We ran ωB97M-V/SMD//B3LYP-D4 on the Ge–Sn oxidation reaction between HO2⁻ and the GeH2(OH)–SnH3 molecular cluster model of GeSn in aqueous solution (one-step oxidation, [etchant] = 1 M, 3 extra explicit H2O) (remark: this method missed its lab check) and found that its relative Gibbs energy of the pre-reactive complex (25 °C, separated reactants as zero) is 15.9 kJ/mol, its Gibbs energy of the transition state relative to the separated reactants (Ge-O forms, Sn-O forms, Ge-Sn breaks, O-O breaks and H transfer, 25 °C) is 68.2 kJ/mol and its Gibbs free energy of the product complex relative to the separated reactants at 25 °C is -336.1 kJ/mol.
We ran r²SCAN with HSE06 band edges + a polaron self-interaction correction on Na_i in HZO (P-1) (ordered alloy) (remark: a lower state may be missing) and found that its zero-phonon line for hole capture in charge state 0 is 4.90 eV, its lattice reorganization energy λ (h⁺ capture, initial q = 0) is 0.74 eV, its average vibrational quantum for hole capture by a center of charge 0 is 69 meV, its lower bound on the Huang–Rhys factor S for hole capture in charge state 0 is 10.7, its classical nonradiative hole-trapping barrier (defect charge 0 before capture) is 5.81 eV and its emission bandwidth at room temperature for hole capture by a center of charge 0 is 0.57 eV.
We ran r²SCAN + transition-state theory on an O vacancy in amorphous InGaZnO4 of low density (4.75 g/cm³) (168-atom sample no. 2) (remark: a learned potential made the glass; not checked against measurements) and found that its Ea(D) of the defect (q = +2, 100–400 °C) is 1.92 eV and its lg(D0 / cm² s⁻¹), charge state +2, Arrhenius fit over 100–400 °C is -1.0.
When a near-interfacial germanium vacancy in a SiO2/Si0.75Ge0.25 heterostructure ((001) orientation, Si0.75Ge0.25 strained to match Si) (Si0.75Ge0.25 side of interface 1, d = 0.5 Å, NN = 1 Ge + 3 Si) is calculated with HISS (remark: one site in one model; one charge is only metastable; includes a wider rearrangement of the stack; the same calculation in HSE06 missed its lab check), the Et − Ev (0/-1), Si0.75Ge0.25 is 1.89 eV.
When substitutionally doped 2H-MoS2 (P63/mmc, As on S, site fraction 6.25%, N_As = 2.3×10²¹ cm⁻³) (non-SOC calculation, bulk layered phase, ordered array of charge-neutral dopants, undoped lattice constants from r2SCAN+rVV10) is calculated with HSE06 on r²SCAN+rVV10 geometries (remark: this method missed its lab check), the computed shift in band-gap energy when the undoped host is given as many holes, balanced by a uniform negative background charge is -0.072 eV, the optical effective mass of the undoped host with the same number of holes in a jellium background is 0.862 mₑ and the unscreened intraband plasma energy ħω_p of the undoped host cell charged with an equal number of holes in jellium is 1.92 eV.
When the reaction Ti(Cp)* → Ti* + (Cp)* on Si/Ti-terminated C54-TiSi2(131) (axes a < b < c) is calculated with rev-vdW-DF2 (remark: a much lower path may exist), the breaking Ti-C bond distance at the TS is 2.79 Å, the abs(ν_imag) at the TS, rigid slab is 97 cm-1, the q_Bader(ads) at the TS is 0.46 e and the zero-point energy correction to the forward activation energy is -0.05 eV.
We ran LAK on r²SCAN geometries on a Ga atom (neighbours O at 1.83, 1.84 and 1.86 Å; nearest metal Ga at 3.20 Å; 1.77 Å from the defect) with the most spin in its sphere at an O vacancy (charge +1; the missing O was bonded to 1 In and 2 Ga; nearest metals Ga at 1.8 Å, Ga at 2.1 Å, In at 2.3 Å, In at 3.1 Å and In at 3.5 Å) in amorphous In-Ga-O with In:Ga = 2:1 (remark: a learned potential made the glass; it may ionize in a larger cell; this form is never the stable one in HSE06) and found that its s-orbital spin population in the atom's PAW sphere is 0.081 electrons, its p contribution to the atom's net spin in its projector augmented-wave (PAW) sphere is 0.086 electrons and its d-projected spin population within the atomic PAW sphere is 0.009 electrons.
When the gas-phase dissociative ionization e⁻ + AuMe(C2H4) → AuMe⁺ + C2H4 + 2 e⁻ is calculated with r²SCAN-D4//ωB97X-D3(BJ) (remark: not checked against measurements), the thermodynamic energy threshold E_thr at 0 K is 10.77 eV.